Calculated properties

Crystal  Case  Theory  Remark  Thermodynamic charge-state transition energy (+1/0) from the top of the silicon valence band [eV]
a regular Si-Si bond with added Cl near the interface of SiO2 on Si(001) (model 2)  1.9 Å into the Si from interface 1  r2SCAN  one site in one model; the defect moves or rebonds away from this site; includes a wider rearrangement of the stack; its rebonding leaves an atom further out short of a bond; the same calculation in HSE06 missed its lab check  0.19
near-interfacial P_Si defect with H incorporated in Si$_4$O$_5$N$_2$-on-Si(001)  3.5 Å into the Si from interface 1  HSE06  one site in one model; one charge is only metastable; its depth differs with its charge; this method missed its lab check  -0.06